First-principles data

Crystal  Space group  Theory  Lowest Γ-point phonon frequency excluding acoustic modes (imaginary reported as negative) [cm-1]
W<sub>2</sub>GeSi<sub>3</sub>  Amm2  PET-OMat-S (machine-learned potential)  137.1
Sc4InN5  C2/m  GGA-PBEsol  127.6
MoSeTe  Pmma  PET-OMAD-S+D3(BJ) (machine-learned potential)  31.01
CdHgZnTe3  Imm2  SevenNet-l3i5 (machine-learned potential)  27.16
ScTaO<sub>4</sub> (scandium orthotantalate)  I-4m2  SevenNet-l3i5+D3(BJ) (machine-learned potential)  113.3
CoNiGeSi  P2<sub>1</sub>/m  PET-OMat-S (machine-learned potential)  118.0
Si3Ge2Sn  P3m1  PET-OMAD-S (machine-learned potential)  46.04
Sn<sub>2</sub>Ge<sub>2</sub>SeTe<sub>3</sub>  Cm  PET-OMat-S (machine-learned potential)  41.13